DFT results

cleavage of adsorbed CH3CH(CH3)OH to adsorbed CH3CH(CH3)O plus adsorbed H on Mo(110) precovered to 1.1 PhMe per nm², surface cell area 1.75 nm² | optB88-vdW//rev-vdW-DF2 (remark: the same calculation in rev-vdW-DF2 missed its lab check on clean surfaces' barriers) | activation barrier from the adsorbed reactant 0.28 eV
Si3N4 on the polar faces of GaN, Si atom (bonded to 2 N at 1.76 to 1.77 Å and 2 Si at 2.41 to 2.48 Å; 1.8 Å from the defect's centre; 4.5 Å into the amorphous Si3N4 from the interface at the Ga face (0001) of GaN) at an N vacancy (charge -1; 5.1 Å into the amorphous Si3N4 from the interface at the Ga face (0001) of GaN) in a stack | PBEsol ΔSCF on HSE06 geometries (remark: atoms' shifts narrowly missed their lab check; one small model of the interface; includes a wider rearrangement of the stack; atoms move off their sites; a lower structure may be missing; the frozen core made Si's shifts 12% too large in test molecules) | core-level Si 2p binding-energy shift (relative to the same atom without the defect) -1.50 eV | initial-state part of the Si 2p shift (relative to the same atom without the defect) -0.88 eV | final-state (screening) part of the Si 2p shift (relative to the same atom without the defect) -0.62 eV
initially bare 4H-SiC(11-20) after adsorption of 18.6 F per nm², 1.07 nm² surface cell | rev-vdW-DF2//r²SCAN+rVV10 (remark: a rebuilt layer, which a real surface needn't reach; r2SCAN+rVV10 missed its lab check on level shifts) | shift of the vacuum level from the unmodified surface (against the potential deep in the slab) 1.51 eV
CH3CH(ads) → CH3(ads) + CH(ads) on Ni2Al3(10-11) with Al termination | harmonic transition-state theory on RPBE//rev-vdW-DF2 | log10 of the forward rate constant in s⁻¹ (200 °C) -3.7 | log10 of the forward rate constant in s⁻¹ (300 °C) -0.6 | log10 of the forward rate constant in s⁻¹ (400 °C) 1.5 | log10 of the backward rate constant in s⁻¹ (300 °C, per site at unit coverages) -10.0
tetragonal GaAlSb2 in P-4m2, S-on-Sb substitution (S_Sb), chemically ordered alloy | DD-RSH-CAM (remark: spin-orbit coupling matters here, and is left out; a less sure level; may be too deep; this method missed its lab check) | transition level above valence band (+1/0) 1.06 eV | transition level below conduction band (+1/0) 0.11 eV
SiO2/Si(110) stack, Si atom (bonded to 1 O at 1.62 Å and 3 Si at 2.32 to 2.34 Å; bonded to the added O; 3.2 Å into the Si from the interface) at interstitial O (charge 0; 2.0 Å into the Si from the interface) in a stack | PBEsol ΔSCF on HSE06 geometries (remark: atoms' shifts narrowly missed their lab check; one small model of the interface; the frozen core made Si's shifts 12% too large in test molecules) | core-level Si 2p binding-energy shift (relative to the same atom without the defect) 0.64 eV | initial-state part of the Si 2p shift (relative to the same atom without the defect) 0.36 eV | final-state (screening) part of the Si 2p shift (relative to the same atom without the defect) 0.28 eV
trigonal Ta2N in P-3m1, free-standing 0.71 nm thick (10-10) film, 8-layer slab, Ta-terminated on both sides, outermost Ta–Ta interlayer spacing 0.89 Å before relaxation | RPBE on rescaled r²SCAN geometries (remark: functionals differ widely on its moments) | density of states at the Fermi level 0.836 states/(eV atom)
Cu in Fm-3m, adsorbed atomic I on the (100) surface, unreconstructed, with the step along [011], on the vicinal (9 -1 1) surface with terraces 11.4 Å wide, one I per 7.6 Å of step, with I at the step, bonded to 2 Cu of the step's edge and 2 Cu of the terrace | DFT-PBEsol (remark: not checked against measurements) | energy relative to its best terrace site -0.04 eV
amorphous In-Ga-Zn-O (In:Ga:Zn = 1:2:1), O atom (bonded to 3 Ga; 3.76 Å from the defect) at interstitial H (charge -1; as a hydroxyl; nearest metals In at 2.7 Å, In at 2.9 Å, Ga at 3.1 Å, Ga at 3.2 Å and In at 3.2 Å) | DFT-r2SCAN (remark: not checked against measurements; a learned potential made the glass; metals trap two of the electrons, and in HSE06 such forms are almost never as stable as charge +1; includes a lasting rearrangement of the glass; without the cell's charged background, about 0.2 eV higher per unit of positive charge; with the core hole its sign may differ) | initial-state O 1s binding-energy shift (relative to its element's mean in the defect-free film) 0.38 eV | initial-state O 1s binding-energy shift (relative to the same atom without the defect) 0.02 eV
O vacancy binding two H atoms in amorphous In-Ga-Zn-O (In:Ga:Zn = 1:3:2), averaged across sites | HSE06 + transition-state theory with r²SCAN prefactors (remark: a learned potential made the glass; not checked against measurements; leaves out hops that are too fast for the theory, which lowers the mean) | log10 of the lowest-barrier hop's rate per second (charge 0, H moves among the metals, at 250 °C) 6.4 | log10 of the lowest-barrier hop's rate per second (charge 0, H moves among the metals, at 400 °C) 7.9
cubic PtAl2 in Fm-3m, free-standing 0.46 nm diameter [110] nanowire, wire stoichiometry Al3Pt, 4 atoms in the 1D unit cell | PBEsol on rescaled r²SCAN geometries (remark: not checked against measurements) | excess energy over the bulk crystal (0 K, surplus atoms referred to Al metal) 1.501 eV/atom | excess energy per nominal surface area (0 K, surplus atoms referred to Al metal) 1.61 J/m²
the aqueous cleavage of the Ti-N bond of Ti(NH2)3-NHTi(NH2)3 (a cluster model of a nitrogen-rich nitride of Ti) by OH⁻, 3 further explicit waters, etchant at 1 mol/L, hydrolysis | ωB97M-V/SMD//B3LYP-D4 (remark: this method missed its lab check; the metal has fewer neighbors than in many solids, so may react far more easily than its film; the metal may hold too few waters; ωB97M-V's barriers on metals are below measured ones; forms with a further bridge, which can be much lower, were left out) | gas-phase electronic part of the Gibbs energy barrier at 25 °C -44.6 kJ/mol | continuum solvation part of the Gibbs energy barrier at 25 °C 74.7 kJ/mol | zero-point part of the Gibbs energy barrier at 25 °C -2.0 kJ/mol | thermal enthalpy part of the Gibbs energy barrier at 25 °C -3.2 kJ/mol
amorphous In-Ga mixed oxide with a molar In-to-Ga ratio of 1:2, O atom (bonded to 4 In; to 3 In without the defect; 3.74 Å from the defect) at an O vacancy holding one H (charge -1; as H on metal; the missing O was bonded to 1 In and 3 Ga; nearest metals Ga at 1.4 Å, Ga at 2.0 Å, Ga at 2.3 Å, In at 3.1 Å and Ga at 3.3 Å) | LAK on r²SCAN geometries (remark: such values missed their lab check; a learned potential made the glass; metals trap two of the electrons, and in HSE06 such forms are almost never as stable as charge +1) | quadrupole coupling C_Q of ¹⁷O -3.63 MHz
amorphous In-Ga-Zn-O (In:Ga:Zn = 2:1:1), O atom (bonded to 1 In, 1 Ga and 2 Zn; 3.04 Å from the defect) at an O vacancy holding one H (charge -1; as H on metal; the missing O was bonded to 1 Ga and 2 Zn; nearest metals Zn at 1.6 Å, Ga at 1.6 Å, Zn at 2.6 Å, Zn at 2.7 Å and Zn at 3.4 Å) | DFT-r2SCAN (remark: not checked against measurements; a learned potential made the glass; it may ionize in a larger cell; metals trap two of the electrons, and in HSE06 such forms are almost never as stable as charge +1; without the cell's charged background, about 0.2 eV higher per unit of positive charge; with the core hole its sign may differ) | initial-state O 1s binding-energy shift (relative to its element's mean in the defect-free film) 0.23 eV | initial-state O 1s binding-energy shift (relative to the same atom without the defect) -0.12 eV
Si–O bond-breaking reaction of the SiO2 model cluster SiF3-OSiH3 with HF and H3PO4 in water, with 3 extra water molecules treated explicitly, 1 mol L⁻¹ preassembled etchant, via an associative pathway | r²SCAN-D4/SMD//B3LYP-D4 (remark: this method missed its lab check) | Gibbs energy of the first intermediate relative to the separated reactants (adduct, 25 °C) -8.8 kJ/mol
adsorbate-free Al(111), band of the antisymmetric Al-N stretch of N bonded to two Al and two C (mixed with the skeletal bend at N bonded to two Al and two C; one mode per cell) at the reacting site after the step SiMe3* → SiMe2* + Me* (earlier: SiMe3(NMe2) dissociates at its bond to NMe2), cell area 1.1 nm² | r²SCAN+rVV10 (remark: such values missed their lab check in r2SCAN+rVV10; the product may have lower forms) | harmonic wavenumber 482 cm-1 | harmonic wavenumber with D in place of H 443 cm-1